DFT results

compound	space group	system	method	remark	result
tetragonal HgLiRbSe2	I-4m2, no. 119	-	DD-RSH-CAM	-	computed band gap 1.9 eV
rhombohedral BiAsTe3	R3m, no. 160	-	HSE06+D3	-	V/N 31 Å³/atom
orthorhombic MoTiGe	Pnma, no. 62	uniaxially strained by +2% along [010]	DFT-r2SCAN	-	computed band gap 0.0 eV
Mg2RuH6	Fm-3m	-	DFT-HSE06	-	a-axis length 6.577 Å; density 3.636 g/cm^3; average nearest-neighbor distance ⟨d_NN⟩ 1.814 Å; shortest Ru–neighbor distance in the first coordination shell 1.668 Å; distance from ruthenium to the furthest atom in its first coordination sphere 1.668 Å
trigonal Sc3GaN3As	P3m1, no. 156	-	DFT-r2SCAN	-	V/N 16 Å³/atom
cubic CoMn2Si	F-43m, no. 216	-	PET-OMat-S (machine-learned potential)	-	formation energy per atom -0.4 eV atom⁻¹
trigonal In3Ni2	P-3m1, no. 164	uniaxially strained by -1.2% along [0001]	DFT-HSE06	-	D(E) averaged from about 0.2 eV below to about 0.2 eV above E_F 0.259 states/eV per atom
orthorhombic NiW5	Cmmm, no. 65	-	EAM (force field)	without LO-TO splitting	top zone-centre optical mode 230 cm-1